With PBEsol, we obtain for the (101) surface of Mg4In5Ga in P4/mmm (12.8 Å film) (remark: doubtful: the cells may differ in a second way, such as a distortion that only some of them made, so their differences needn't come from the stated change) a surface energy σ of 0.71 J m-2.
With rev-vdW-DF2, we obtain for a (001)-oriented film of AgPd6Fe2 (thickness t ≈ 8 Å (ordered-cell indices)) a density of electronic states g(E) within roughly 0.2 eV on either side of the Fermi level of 0.778 states/eV per atom, a spin polarisation in the vicinity of the Fermi level of -61.30 % and a largest local magnetic moment (spin contribution) of 3.317 μ_B.
With PBEsol, we obtain for cobalt at the molybdenum position in hexagonal Ni3Mo in P63/mmc (1 out of 6) a density of electronic states g(E) within roughly 0.4 eV on either side of the Fermi level of 1.008 states/eV per atom, a spin polarisation in the vicinity of the Fermi level of -13.53 %, a total magnetization of the cell of 2.799 μ_B and a largest local magnetic moment (spin contribution) of 1.757 μ_B.
With optB88-vdW, we obtain for tantalum at the vanadium position (site 2 of 2) in hexagonal InV4C2Sb in P-6m2 (1 out of 16) (remark: doubtful: it includes the strain energy of another functional's geometry) an energy of substitution of -0.09 eV.
With r2SCAN, we obtain for the neutral arsenic vacancy in tetragonal CdSiAs2 in P-4m2 (32-atom supercell) a density of electronic states g(E) within roughly 0.4 eV on either side of the Fermi level of 0.189 states/eV per atom.
With r2SCANh, we obtain for orthorhombic Al2GaNP2 in Imm2 an average volume per atom of 16.7 Å3/atom.
With LDA, we obtain for a neutral molybdenum-on-germanium antisite (next to 4 Ge, 3 Mo and 1 Ta) in monoclinic Mo3TaGe7Si in Pm (24-atom simulation cell, with respect to the elemental phases) (remark: doubtful: it includes the strain energy of another functional's geometry) a formation energy E_f of 2.12 eV.
Calculations on gallium at the silicon position in monoclinic Pd7Sr3Si2 in C2/m (1 out of 6) with PBEsol yield an energy of substitution of 0.25 eV.